At the PBE0-D3(BJ)/SMD//B3LYP-D4 with no outer waters level, the aqueous conversion of [Ag(C3H4N2)(OH)] (linear, singlet, ligand bound by 1 ring N, protonated at ring N) to [Ag(C3H3N2)(H2O)] (linear, singlet, ligand bound by 1 ring N) (balanced by liquid water; ligand, in any protonation state: pyrazole) (remark: not checked against measurements) shows a ΔG⦵ at 25 °C of 10.3 kJ/mol.
At the r2SCAN+rVV10//rev-vdW-DF2 level, the surface step (CH₃)₃CNH* + O* → (CH₃)₃CN* + OH* on the (110) face of molybdenum (remark: the same calculation in rev-vdW-DF2 missed its lab check) shows an E_TS − E_IS, with the reactants adsorbed separately as the initial state of 0.95 eV.
At the PW6B95-D3(BJ)//ωB97X-D3(BJ) level, the silyl-transfer reaction SiH₂Cl₂ + Si₂Cl₆ → SiHCl₂SiCl₃ + SiHCl₃ in the gas phase (remark: not checked against measurements) shows an activation enthalpy at 298 K relative to the separated reactants on the singlet surface of 249.5 kJ/mol.
According to DFT (r2SCAN), the Σ51 (551)[1-10] symmetric tilt grain boundary in rock-salt TiN has a d_min(N-N) of 2.67 Å, a d_min(N-Ti) of 1.99 Å and a d_min(Ti-Ti) of 2.71 Å.
At the DD-r2SCAN level, Al on Zr's site next to a vacancy of O in monoclinic ZrO2 (P21/c) (in its lowest form at each charge) (remark: a doubtful electronic state; not checked against measurements) shows a transition level ε(1+/0) measured from the VBM of 4.58 eV, a pressure coefficient of the (+1/0) transition level relative to the valence band maximum of 7 meV/GPa and a ∂(E_CBM − ε(+1/0))/∂P of -5 meV/GPa.
According to LC-ωPBE-D3(BJ)/SMD//B3LYP-D4, the reaction of HF(aq) with the silicon nitride model cage Si₄(NH)₆ that breaks the Si–N bond of Si(OH)-NH at one corner (remaining corners terminated with H) (3 additional explicit water molecules, 1 M etchant, associative mechanism) (remark: this method missed its lab check; ωB97M-V's Si-N barriers are far below those from measured etch rates) has a Gibbs free energy of activation ΔG‡ at 25 °C for the greatest climb from the reactants or any previously reached minimum of 17.2 kJ/mol and a log10 of the Eyring rate constant per bond (s⁻¹) at 25 °C and 1 M etchant of 9.8.
At the B2GP-PLYP-D3(BJ)//ωB97X-D3(BJ) level, the gas-phase dissociative electron attachment e⁻ + HMe-amd → Me-amd⁻ + H (parent molecule: N,N'-dimethylacetamidine) (remark: not checked against measurements) shows a 0 K thermochemical threshold energy of 2.29 eV.
At the scalar-relativistic Hartree-Fock level, a pair of neutral K atoms in vacuum (head-on approach along the lowest potential curve found, at the stated c.m. energy) (remark: not checked against measurements) shows a minimum internuclear distance at a collision energy of 1 eV of 2.775 Å, a minimum internuclear distance at a collision energy of 3 eV of 2.217 Å, a minimum internuclear distance at a collision energy of 10 eV of 1.772 Å, a minimum internuclear distance at a collision energy of 30 eV of 1.408 Å, a minimum internuclear distance at a collision energy of 100 eV of 1.006 Å and a minimum internuclear distance at a collision energy of 300 eV of 0.734 Å.
At the r2SCAN+rVV10 level, a freestanding Ga₂O₃ membrane with (2̄01) faces and 2 cation layers, taken from the β polymorph (C2/m) (indices based on a 12.2 × 3.0 × 5.8 Å unit cell, bare surfaces) (remark: not checked against measurements; the film left that phase as it relaxed, and what it became depends on the search) shows an excess normal force per unit width per face along the 3.04 Å cell edge (positive in tension) of 1.63 N/m, an excess in-plane normal force per unit width per face perpendicular to the 3.04 Å cell edge (positive in tension) of -0.81 N/m and an absolute in-plane excess shear stress per surface parallel to the 3.04 Å cell edge of 0.00 N/m.
At the r2SCAN ΔSCF level, an O atom (bonded to 2 Zr at 2.10 to 2.13 Å and 2 Hf at 2.15 to 2.35 Å; 4.4 Å into the orthorhombic Hf0.5Zr0.5O2 from the electrode's outer plane that the polarization points away from) in a stack of orthorhombic Hf0.5Zr0.5O2 between W(001) electrodes (remark: atoms' shifts narrowly missed their lab check; one small model of the interface; the oxide's binding energies are probably too high) shows an O 1s BE (vs. E_F, calibrated to one measured line) of 531.66 eV.
According to r2SCAN+rVV10, an interstitial C atom in 2H-molybdenum(IV) selenide (remark: this charge state isn't settled) has a shortest C–Se separation, defect charge -2 of 1.87 Å.
At the scalar-relativistic MP2 level, a neutral F atom interacting with a neutral Cl atom in vacuum (lowest-energy spin-unrestricted solution found) (remark: unlike r2SCAN's) shows a net number of unpaired electrons at 0.15 Å of 0.00, a net number of unpaired electrons at 0.2 Å of 0.00, a net number of unpaired electrons at 0.25 Å of 0.00, a net number of unpaired electrons at 0.3 Å of 0.00 and a net number of unpaired electrons at 0.35 Å of 0.00.
According to r2SCAN with half a core hole, a hydroxyl's O at interstitial H (charge +1) in amorphous oxide with a metal composition of In:Ga:Zn = 5:1:3 (remark: such values missed their lab check; a learned potential made the glass; some sites aren't minima in HSE06; some sites include a lasting rearrangement of the glass) has an O K-edge onset (σ = 0.25 Mb, 1 eV broadening, calibrated to expt. ZnO peak, avg. of 16 sites) of 533.30 eV, a lower end of the range of oxygen K-edge onsets across 16 sites (defined at 0.25 Mb, 1 eV spectral broadening, energy axis calibrated with the measured ZnO peak) of 532.54 eV, a maximum O K-edge absorption onset over 16 sites (cross-section threshold 0.25 Mb, 1 eV broadening, calibrated to the measured ZnO peak) of 534.35 eV, an O K-edge onset std. dev. (1σ, 16 sites) of 0.51 eV, a site-averaged oxygen K-edge X-ray absorption onset for the 6 atoms bound to 2 indium and 1 zinc (taken at 0.25 Mb after 1 eV broadening and calibration to the experimental peak of ZnO) of 533.17 eV and an average K-edge X-ray absorption threshold of the 5 oxygen sites bound to 3 In, taken where the cross section reaches 0.25 Mb with 1 eV broadening and calibration against the measured peak of ZnO of 533.03 eV.
At the HSE06 on r2SCAN+rVV10 geometries level, a free-standing (110) film of 4 cation layers cut from tetragonal (P42/nmc) Hf0.5Zr0.5O2 (indexed on a 3.6 × 3.6 × 5.2 Å cell, Hf and Zr in alternate planes, in-plane lattice relaxed, with areas as cut, bare, held to its symmetry) (remark: not checked against measurements; keeps its phase only while its symmetry is held) shows an E_surf (mean of both faces) of 1.94 J/m^2, a ΔE vs. bulk monoclinic (P21/c) of 918.5 meV per cation and an abs(E_vac(top face) − E_vac(bottom face)) of 0.00 eV.
According to ωB97M-V/SMD//B3LYP-D4, the first transition state in the aqueous cleavage of the Si-O bond of Si(OH)-O at a corner of the prism Si6O9, on the edge between its two triangles, whose other corners bear H (a cluster model of SiO2) by water (3 further explicit waters, in pure water, associative path; at this point: Si-O forms) has a Wiberg bond index of the Si–O bond to the leaving group of 0.69, an IAO atomic charge at the Si centre of 1.91 e, a charge of the departing O atom in the intrinsic atomic orbital basis of -1.00 e and a WBI of the forming Si–O bond of 0.16.
According to r2SCAN+rVV10, a C atom (bonded to 3 H and C; one of 3 alike) of intact adsorbed GaEt3 on NH₂/NH-terminated a-Si₃N₄ (4.3 NH₂ nm⁻², 4.3 NH nm⁻²) (areal coverage of 0.86 per square nanometer) (remark: one small patch, and a learned potential made the glass; the surface is metastable, as it has a lower form) has a min. C-H bond distance of 1.09 Å, a longest C–H bond of 1.10 Å, a d_C-C of 1.53 Å and a vertical distance above the highest heavy atom of the adsorbate-free surface of 2.4 Å.
At the r2SCAN+rVV10//rev-vdW-DF2 level, AlH2(Me-amd) adsorbed on Al/Ir-terminated IrAl(110) (Me-amd: N,N'-dimethylacetamidinate) (remark: the same calculation in rev-vdW-DF2 missed its lab check; a bond is so stretched that an adsorbate may be little more than its pieces) shows an adsorption energy (negative values indicate binding) of -4.53 eV and a formation energy relative to Al(s), CH₄(g), NH₃(g) and H₂(g) of 0.23 eV.
At the optB88-vdW//r2SCAN+rVV10 level, the reaction MoCl5 → MoCl4* + Cl* at a full inhibitor layer of butanethiol (bound by BuSH → C4H9S* + ½ H2; 6.1 per nm²), less one molecule per cell, on bare Cu(111) (1.48 nm² cell) (remark: not checked against measurements; includes a rearrangement of the surface; the inhibitors move aside, over an unknown barrier) shows a final-state energy with products adsorbed, relative to reactants at infinite separation of -1.70 eV.
According to rev-vdW-DF2//r2SCAN+rVV10, Cl₂* on rutile TiO₂(110) chlorinated with 2.6 on-top and 2.6 bridging Cl per nm² (undissociated, 0.87 molecules/nm²) (remark: not checked against measurements; depends on the slab's thickness) has an E_ads (negative for stable adsorption) of -0.74 eV.
According to HSE06 on r2SCAN+rVV10 geometries, antipolar orthorhombic Pbca ZrO₂ with cation fractions of 6.25% gallium and 6.25% niobium (unstressed, disorder represented by a single Zr₂₈Ga₂Nb₂O₆₄ quasirandom cell) (remark: not checked against measurements) has a theoretical bandgap (counting any defect levels) of 4.69 eV.
At the ωB97X-D3(BJ) level, gaseous W(CO)2(NH3)⁺ (quartet, cation of: amminedicarbonyltungsten) shows a Hirshfeld spin pop. per CO ligand (max) of 0.20 and a Hirshfeld spin population of the ammine ligand of 0.05.
At the r2SCAN+rVV10 level, the reaction Ge2H6(g) → GeH3* + GeH3* (dissociative adsorption) at the two atoms of one dimer (bare Si and bare Si) on Si(001)-(2×1) with H on the surrounding sites and one Ga atom in the nearest non-bonded equivalent top-layer site (Ga left uncapped by H, simulation cell 2.36 nm² in area) (remark: not checked against measurements) shows an adsorption energy before reaction, E(adsorbed) − E(separated) of -0.64 eV and an overall reaction energy, from the separated reactants to the product of -2.70 eV.
According to r2SCAN+rVV10//rev-vdW-DF2, HCOO(ads) → CO₂(ads) + H(ads) on the Ru(101̄1) surface (remark: not checked against measurements) has a reaction energy relative to isolated adsorbed species, without coadsorbate interactions of -0.23 eV.
According to r2SCAN+rVV10, one Ne atom in fluorinated silica glass (SiOF) at 7 at.% F (simulated as Si₃₆F₈O₆₈) (at one supercell's bottleneck, ringed by 7 Si and 7 O atoms and centred 2.04 Å from the nearest atom of the empty host, with a closest Ne–O contact of 2.49 Å) (remark: the glass is a bond-switching model) has a jump length across the barrier of 5.3 Å, a max. net displacement of a matrix atom in the diffusion jump of 0.2 Å, a barrier height of that single hop above the higher of its two minima, at coarser numerical settings of 0.23 eV and a diffusion barrier of that individual hop from its more stable site, with coarser settings of 0.34 eV.
At the a collision-limit estimate on CCSD(T)//PBE0-D3(BJ) level, the gas-phase reaction [B(SiH3)3]2 → 2 B(SiH3)3 (remark: not checked against measurements) shows an upper-limit estimate of log10(k_∞ / s⁻¹) at T = 200 °C of -1.3, an upper-limit estimate of log10(k_∞ / s⁻¹) at T = 300 °C of 2.6 and an upper-limit estimate of log10(k_∞ / s⁻¹) at T = 400 °C of 5.4.
At the LC-ωPBE-D3(BJ)/SMD//B3LYP-D4 with no outer waters level, the aqueous conversion of [In(C2H4NO2)(H2O)4]²⁺ (octahedral, singlet, ligand bound by 1 O on N and 1 carbonyl O, protonated at amide N) to [In(C2H4NO2)(H2O)5]²⁺ (pentagonal bipyramidal, singlet, ligand bound by 1 O on N and 1 carbonyl O, protonated at amide N) (balanced by liquid water; ligand, in any protonation state: acetohydroxamate) (remark: not checked against measurements) shows a ΔG⦵ at 25 °C of 16.0 kJ/mol.
According to transition-state theory on ωB97M-V//r2SCAN+rVV10 (no better than guessing on published processes), the initial uptake of dimethylbis(methylcyclopentadienyl)hafnium with no inhibitor on Si(100)-(2×1):H with one H per dimer atom versus amorphous SiO₂ with 4.1 OH nm⁻² (under 10 Pa of precursor) (remark: r2SCAN+rVV10 missed its lab check on sticking probabilities; first steps on ideal surfaces, not a film's selectivity; one patch of a glass that a learned potential made; the slab has a lower form; this approach missed its lab check on selectivity) has an uptake-rate ratio of hydrogen-passivated silicon to SiO₂ at 150 °C (log10 scale) of -11.8, an uptake-rate ratio of hydrogen-passivated silicon to SiO₂ at 250 °C (log10 scale) of -9.5 and an uptake-rate ratio of hydrogen-passivated silicon to SiO₂ at 350 °C (log10 scale) of -7.9.
According to optB86b-vdW on r2SCAN geometries, W diffusion via vacancies in hafnium(III) nitride (Fm3̄m) (on the Hf sublattice, in a pair with one Hf vacancy) (remark: not checked against measurements; activation energies built on it missed their lab check) has a migration barrier in all three dimensions of 4.32 eV and a maximum saddle-point energy of the dopant-moving jumps, with the lowest dopant–vacancy pair as zero of 4.32 eV.
At the optB88-vdW//rev-vdW-DF2 level, the reaction CH3CH(CH3)O* → CH3CHCH3* + O* on Al-terminated γ-TiAl(110) (remark: the same calculation in rev-vdW-DF2 missed its lab check) shows an intrinsic activation energy of the surface step, from the adsorbed reactant of 0.88 eV.
At the scalar-relativistic PBE0 level, an isolated pair of neutral Sn atoms (lowest electronic state found, head-on collision, by centre-of-mass energy) (remark: not checked against measurements) shows a minimum internuclear distance at a collision energy of 1000 eV of 0.728 Å and a minimum internuclear distance at a collision energy of 3000 eV of 0.526 Å.
According to HSE06 on r2SCAN+rVV10 geometries, polar orthorhombic (Pca21) Hf0.5Zr0.5O2 with La on 6.25% of the cation sites, Sc on 6.25% of the cation sites and compensating vacancies on 3.12% of the O sites (stress-free, one quasi-random Hf14Zr14La2Sc2O62 cell, lowest unconstrained path found for polarization reversal in 32 formula units) (remark: not checked against measurements; the polar phase is strongly distorted) has a ferroelectric switching barrier of 81.9 meV per formula unit.
According to DFT (r2SCAN), an interstitial F atom in indium gallium zinc oxide (P2/m) (no cation disorder, lowest-energy defect geometry at each charge) (remark: not checked against measurements) has a transition level ε(0/1-) measured from the VBM of 0.14 eV, a pressure coefficient of the (0/-1) transition level relative to the valence band maximum of -25 meV/GPa and a ∂(E_CBM − ε(0/-1))/∂P of 44 meV/GPa.